DFT results

Crystal; Symmetry; Functional; Bulk modulus B0 [GPa]; measured
MgZnMo₄O₈; F4̄3m; r²SCAN+U; 163; -
O-form phosphorus pentoxide; -; DFT (r2SCAN); 43; P2O5 (amorphous): bulk modulus 24.8 GPa (293 K)